Computed values

amorphous Si3N4 with 4.3 NH2 and 4.3 NH per nm², reaction N-H* + MoO2Cl2 → N-MoO2Cl* + HCl at a full inhibitor layer of octylphosphonic acid (bound by OctPO3H2 + NH2* → PC8H18O3* + NH3; 4.3 per nm²), less one molecule per cell,, 1.16 nm² cell / r2SCAN+rVV10 (remark: an unconfirmed saddle; one patch of a glass that a learned potential made; the reference layer relaxed to a lower form; the slab has a lower form) / transition-state Bader charge of the reacting N atom: -1.72 e / transition-state Bader charge of the reacting H atom: 0.32 e / transition-state Bader charge of the reacting Mo atom: 2.57 e / transition-state Bader charge of the reacting Cl atom: -0.32 e